1. bare β-Ga2O3(010), ordered monolayer of the thiol C6H6S (R-SH → RS* + H*, R = phenyl, H* on a surface anion), 2.91 molecules per nm², 2 per cell: rev-vdW-DF2 average number of bonds formed with the substrate 1.5 per molecule, mean bond length between adsorbate S and surface Ga 2.35 Å
2. bare w-ZnO(10-10), ordered monolayer of the thiol C7H8S (R-SH → RS* + H*, R = benzyl, H* on a surface anion), 3.98 × 10¹⁴ molecules/cm², 2 per cell: rev-vdW-DF2 average number of bonds formed with the substrate 1.5 per molecule, mean bond length between adsorbate S and surface Zn 2.35 Å